optB88-vdW//rev-vdW-DF2 gives Al(CH₃)₂Cl* → Al(CH₃)₂* + Cl* on Al/Ir-terminated IrAl(110) with 7.8 Cl per nm² already adsorbed (in-plane cell area 1.02 nm²) (remark: the same calculation in rev-vdW-DF2 missed its lab check on clean surfaces' barriers; the layer rearranges into a higher form than its reference, and a lower one may exist; no saddle was found on the path; the clean surface's value is doubtful) a coverage-induced shift of the proposed path's energy maximum (vs. clean surface, gas-phase reference) of 3.49 eV.